Simulation summary

compound  symmetry  case  theory  remark  top zone-centre optical mode [cm⁻¹]
SnSi2Ge3  P3m1  +1% uniaxial strain along [0001]  GFN1-xTB (tight binding)  without LO-TO splitting  340
orthorhombic aluminium niobate (AlNbO4)  Pnc2, no. 30  -  PBEsol  without LO-TO splitting  866